At the HISS level, a near-interface Ga dangling bond with three N back-bonds at HfO2/GaN(0001) (0.7 Å into the GaN from interface 1, the Ga face, (0001), of GaN against HfO2, total charge 0, reaction: Ga• + NH3 → Ga-NH2 + H) (remark: one path at one site in one model; the released atom ends up bonded, not free; an end point may not be fully relaxed; may include a change elsewhere in the stack; the products have a lower arrangement; the end differs between HSE06 and r2SCAN; not checked against measurements) shows an energy of the final state relative to the neutral dangling bond alone and NH3 in the gas of -0.11 eV.